First-principles data

At the r²SCAN+rVV10 level, wurtzite Al0.75Sc0.25N with As on 8.33% of the anion sites (stress-free, one quasi-random Al36Sc12N44As4 cell) shows an effective coordination number of As of 4.3 and a mean bond distance of As to its bonded neighbours of 2.426 Å.